Br1 H1 K2 S1 (space group P21/m) by HSE06 → calculated band gap E_g 4.55 eV
P1 Se1 Ti1 (0 0 1) (space group Immm), 12.0 Å film by v2-sregTM → DOS within ~0.2 eV of E_F 0.442 states/eV per atom
N4 O1 Sr8 (space group F-43m) by HSE06 (remark: doubtful: it includes the strain energy of another functional's geometry) → heat of formation -0.79 eV/atom
V3S2 (space group I4/mmm), sheet, 2 layers by r2SCAN+rVV10 → DOS within ~0.2 eV of E_F 0.589 states/eV per atom
RuSn2 (space group I4/mcm), Y substituting for Ru, 1 in 8 by r2SCAN+SOC → DOS within ~0.4 eV of E_F 0.532 states/eV per atom
Ru4 Sc1 Ta2 V1 (space group P4/mmm) by rMS-RPBEl → DOS within ~0.4 eV of E_F 0.483 states/eV per atom, spin polarisation near the Fermi level 41.98 %, highest spin magnetic moment among all atomic sites 1.557 μB
Bi2 Po2 Se1 (space group R-3m), I_Se, 1 in 7 by rVV10 → calculated highest occupied to lowest unoccupied eigenvalue gap 0.000 eV
Cu7 Ni2 (10-10) (space group P-31m), 11.2 Å film by PBEsol → DOS within ~0.2 eV of E_F 0.673 states/eV per atom